Calculations on rhombohedral YOF (R-3m) with r2SCAN+rVV10 yield an electron effective mass of 1.37 electron masses.

With r2SCAN+rVV10, we obtain for calcium tin oxide (R3c) an electron effective mass of 0.40 electron masses.

With r2SCAN meta-GGA, we obtain for BiICl2 (P-1) an electron effective mass of 0.97 electron masses.

With r2SCAN meta-GGA, we obtain for CsYZnSe3 (Cmcm) an electron effective mass of 0.65 electron masses.

Calculations on LiBiMgCl6 (R3) with r2SCAN+rVV10 yield an electron effective mass of 1.39 electron masses.

Calculations on PbInF7 (P21) with r2SCAN+rVV10 yield an electron effective mass of 0.49 electron masses.

As measured, Ga2O3 (C2/m) has an electron mass of 0.28 m_e (β, single crystal, approximate). Calculations on β-Ga2O3 (C2/m) with r2SCAN+rVV10 yield an electron effective mass of 0.27 electron masses.

Calculations on cesium hexafluoroiodate(V) (R-3) with r2SCAN meta-GGA yield an electron effective mass of 4.03 electron masses.

With r2SCAN meta-GGA, we obtain for hafnium tungstate (P-3m1) an electron effective mass of 0.97 electron masses.

With r2SCAN+rVV10, we obtain for Sn2OIF (Cmme) an electron effective mass of 0.35 electron masses.

With r2SCAN+rVV10, we obtain for tellurium chloride pentafluoride (P1) an electron effective mass of 1.16 electron masses.

Calculations on TlIF6 (R-3) with r2SCAN meta-GGA yield an electron effective mass of 1.40 electron masses.

Calculations on Be3Ga7AlI16 (P1) with r2SCAN+rVV10 yield an electron effective mass of 0.71 electron masses.

Calculations on HgZn2F6 (Pbcn) with r2SCAN+rVV10 yield an electron effective mass of 0.48 electron masses.

With r2SCAN meta-GGA, we obtain for SrCd2Br6 (R-3) an electron effective mass of 0.38 electron masses.

Calculations on beta-lithium gallium oxide with r2SCAN+rVV10 yield an electron effective mass of 0.42 electron masses.

With r2SCAN+rVV10, we obtain for sodium hexafluoroplumbate (R-3) an electron effective mass of 1.01 electron masses.

Calculations on zinc tungstate (I-4) with r2SCAN meta-GGA yield an electron effective mass of 3.11 electron masses.

Calculations on InAsO4 (I41/a) with r2SCAN+rVV10 yield an electron effective mass of 0.24 electron masses.